Computed values

Zn₄WTa (F4̄3m) / DFT (r2SCAN) / position of the reflectivity dip: 580 nm / minimum reflectance of the dip: 47 %
murdochite-type MnNi₆O₈ / r2SCAN+U / Mn atomic magnetic moment μ(Mn): 2.66 μB
MnSiS₄ (C2/m) / r2SCAN+rVV10 / formation energy per atom: -0.7 eV atom⁻¹
Pt₂FeMo (I4/mmm) / DFT (r2SCAN) / C_abs/V of a small sphere in water (400–700 nm): 8.4 μm²/μm³ / C_abs/V of a small sphere in water (700–1350 nm): 3.3 μm²/μm³